Q: What does ωB97M-V//ωB97X-D3(BJ) give for the gas-phase reaction Zr(N(CH3)2)4 + C6H5OH → Zr(OC6H5)(N(CH3)2)3 + HN(CH3)2 (second reactant: a molecular model of a phenolic hydroxyl; surface modeled: an oxidised carbon mask, or a resist) (remark: not checked against measurements)?
A: The enthalpy change of the reaction at 298 K is -81.4 kJ/mol, the Gibbs free energy change for the reaction at 100 °C and 1 bar is -79.5 kJ/mol, the Gibbs free energy change for the reaction at 200 °C and 1 bar is -78.6 kJ/mol, the Gibbs free energy change for the reaction at 300 °C and 1 bar is -77.5 kJ/mol and the Gibbs free energy change for the reaction at 400 °C and 1 bar is -76.4 kJ/mol.

Q: What does PW6B95-D3(BJ)//ωB97X-D3(BJ) give for the reaction Ta(CH$_3$O)$_5$(g) + SiH$_4$(g) → Ta(CH$_3$O)$_4$(SiH$_3$)(g) + CH$_3$OH(g) (remark: not checked against measurements)?
A: The enthalpy change of the reaction at 298 K is 121.4 kJ/mol.

Q: What does CCSD(T)//ωB97X-D3(BJ) give for the gas-phase oxidative addition Rh(MeCp) + SiH4 → RhH(MeCp)(SiH3) (remark: the same calculation in ωB97M-V missed its lab check on transition metals' reaction enthalpies; a species has a lower isomer)?
A: The enthalpy change of the reaction at 298 K is -190.2 kJ/mol.

Q: What does PBE0-D3(BJ)//ωB97X-D3(BJ) give for the gas-phase abstraction Co(EtCp)2 + OH → Co(cyclo[C(CHCH3)CHCHCHCH])(EtCp) + H2O (remark: the same calculation in ωB97M-V missed its lab check on transition metals' reaction enthalpies)?
A: The enthalpy change of the reaction at 298 K is -136.9 kJ/mol.

Task: estimate the CCSD(T)//ωB97X-D3(BJ) result for the gas-phase ligand exchange MoO(CH3)Cl3 + Al(CH3)3 → MoO(CH3)2Cl2 + Al(CH3)2Cl (remark: not checked against measurements).
Answer: enthalpy change of the reaction at 298 K -79.6 kJ/mol

Q: What does PBE0-D3(BJ)//ωB97X-D3(BJ) give for the gas-phase ligand exchange SnCl2 + AlI3 → SnClI + AlClI2 (remark: not checked against measurements)?
A: The enthalpy change of the reaction at 298 K is -22.9 kJ/mol.

Q: What does ωB97M-V//ωB97X-D3(BJ) give for the gas-phase formation of MoHF$_5$ and GeH$_3$F from MoF$_6$ and GeH$_4$ via ligand exchange (remark: not checked against measurements)?
A: The enthalpy change of the reaction at 298 K is 57.6 kJ/mol, the Gibbs free energy change for the reaction at 100 °C and 1 bar is 43.8 kJ/mol, the Gibbs free energy change for the reaction at 200 °C and 1 bar is 40.2 kJ/mol, the Gibbs free energy change for the reaction at 300 °C and 1 bar is 36.6 kJ/mol and the Gibbs free energy change for the reaction at 400 °C and 1 bar is 33.1 kJ/mol.

Task: estimate the ωB97M-V//ωB97X-D3(BJ) result for the gas-phase silylation Co(Me-amd)2 + Si2H6 → Co(Me-amd)(SiH3) + SiH3N(C(CH3)(NCH3))(CH3) (Me-amd: N,N'-dimethylacetamidinate) (remark: not checked against measurements).
Answer: enthalpy change of the reaction at 298 K 63.6 kJ/mol, Gibbs free energy change for the reaction at 100 °C and 1 bar 50.7 kJ/mol, Gibbs free energy change for the reaction at 200 °C and 1 bar 47.4 kJ/mol, Gibbs free energy change for the reaction at 300 °C and 1 bar 44.3 kJ/mol and Gibbs free energy change for the reaction at 400 °C and 1 bar 41.2 kJ/mol